Simulation summary

Q: What does DFT-r2SCAN give for the Σ5 (310)[001] symmetric tilt grain boundary in bcc Mo?
A: The nearest-neighbor Mo-Mo distance (shortest) is 2.53 Å.